First-principles data

DFT-HSE06 predicts that a P dopant on an O site (P_O) in CuBiO2 (Immm, No. 71) (on 1 of 16 sublattice sites) (remark: doubtful: it includes the strain energy of another functional's geometry) has a ΔE_sub of 3.93 eV. DFT-r2SCAN predicts that Hg substituting for Au in Ni4AuIn (F-43m) (1 in 4) (remark: not the ground state; doubtful) has a lattice parameter a of 6.803 Å, a mean dopant-site bond length (CN = 16) of 2.865 Å and a change in average atomic volume of 0.957 %.